| crystal | space group | case | method | result |
|---|---|---|---|---|
| ordered Sn0.6Si0.4 | R3m | - | MACE-MPA-0 (machine-learned potential) | shear modulus (VRH average) 18.12 GPa; aggregate Young's modulus Y (VRH) 49.09 GPa; elastic stiffness coefficient c11 83.79 GPa; elastic stiffness coefficient c12 45.79 GPa; elastic stiffness coefficient c13 39.42 GPa; elastic stiffness coefficient c33 89.04 GPa |
| Cu2InScO4 | P-31m | - | MACE-MPA-0+D3(BJ) (machine-learned potential) | shear modulus (VRH average) 34.01 GPa; aggregate Young's modulus Y (VRH) 93.94 GPa; maximum zone-centre vibrational frequency of the computational cell 705.2 1/cm; ΔE relative to the P-3m1 configuration 28.52 meV per atom; Poisson's ratio (Voigt–Reuss–Hill average) 0.381; longitudinal wave velocity of the polycrystalline aggregate 5.720 km s⁻¹ |
| orthorhombic bismuth niobate | - | - | PBE | shear modulus (VRH average) 22.34 GPa; aggregate Young's modulus Y (VRH) 60.80 GPa; Poisson's ratio (Voigt–Reuss–Hill average) 0.360; longitudinal wave velocity of the polycrystalline aggregate 3.829 km s⁻¹; vt (polycrystal) 1.789 km s⁻¹; Debye temperature ΘD from the average sound velocity 245.9 K |
| rock-salt InN | Fm-3m | on the lattice of HfN | MACE-MPA-0 (machine-learned potential) | shear modulus (VRH average) 135.3 GPa; aggregate Young's modulus Y (VRH) 353.6 GPa; elastic stiffness coefficient c11 496.5 GPa; elastic stiffness coefficient c12 209.1 GPa; elastic stiffness coefficient c44 129.9 GPa; Poisson's ratio (Voigt–Reuss–Hill average) 0.307 |
| CoAgCu3 | I4mm | - | PET-OMat-S (machine-learned potential) | shear modulus (VRH average) 44.66 GPa; aggregate Young's modulus Y (VRH) 120.7 GPa; elastic stiffness coefficient c11 212.4 GPa; elastic stiffness coefficient c12 81.91 GPa; elastic stiffness coefficient c13 118.9 GPa; elastic stiffness coefficient c33 152.9 GPa |
| MoSn2 | I4/mmm | - | MACE-MPA-0 (machine-learned potential) | shear modulus (VRH average) 42.20 GPa; aggregate Young's modulus Y (VRH) 111.0 GPa; elastic stiffness coefficient c11 131.0 GPa; elastic stiffness coefficient c12 98.19 GPa; elastic stiffness coefficient c13 75.63 GPa; elastic stiffness coefficient c33 143.7 GPa |
| Hf4S4SeTe3 | R3m | - | PET-MAD-S 1.6 (machine-learned potential) | shear modulus (VRH average) 24.24 GPa; aggregate Young's modulus Y (VRH) 60.48 GPa; elastic stiffness coefficient c11 79.30 GPa; elastic stiffness coefficient c12 25.04 GPa; elastic stiffness coefficient c13 20.09 GPa; elastic stiffness coefficient c33 71.23 GPa |
| LiAg2Ga | Fm-3m | keeping the LiAg2Al lattice | PET-MAD-S 1.6 (machine-learned potential) | shear modulus (VRH average) 28.91 GPa; aggregate Young's modulus Y (VRH) 77.01 GPa; elastic stiffness coefficient c11 89.96 GPa; elastic stiffness coefficient c12 69.39 GPa; elastic stiffness coefficient c44 55.93 GPa; Poisson's ratio (Voigt–Reuss–Hill average) 0.332 |
| LiAg7 | Fm-3m | - | PBEsol | shear modulus (VRH average) 33.98 GPa; aggregate Young's modulus Y (VRH) 91.87 GPa; elastic stiffness coefficient c11 122.5 GPa; elastic stiffness coefficient c12 93.62 GPa; elastic stiffness coefficient c44 59.53 GPa |
| ordered Hg0.5Zn0.5S | P3m1 | - | PET-OMat-S (machine-learned potential) | shear modulus (VRH average) 23.68 GPa; aggregate Young's modulus Y (VRH) 62.51 GPa; elastic stiffness coefficient c11 84.44 GPa; elastic stiffness coefficient c12 42.12 GPa; elastic stiffness coefficient c13 39.14 GPa; elastic stiffness coefficient c33 113.6 GPa |
| Ga3PAs2 | Imm2 | - | PET-MAD-S 1.6 (machine-learned potential) | shear modulus (VRH average) 42.86 GPa; aggregate Young's modulus Y (VRH) 106.0 GPa; Poisson's ratio (Voigt–Reuss–Hill average) 0.236; empirical Vickers hardness estimate 6.472 GPa; longitudinal wave velocity of the polycrystalline aggregate 5.021 km s⁻¹; vt (polycrystal) 2.951 km s⁻¹ |
| ordered Ga0.5Al0.5P | Pmn2_1 | - | GFN1-xTB (tight binding) | shear modulus (VRH average) 36.34 GPa; aggregate Young's modulus Y (VRH) 92.72 GPa; Poisson's ratio (Voigt–Reuss–Hill average) 0.276; empirical Vickers hardness estimate 5.487 GPa; longitudinal wave velocity of the polycrystalline aggregate 6.250 km s⁻¹; vt (polycrystal) 3.478 km s⁻¹ |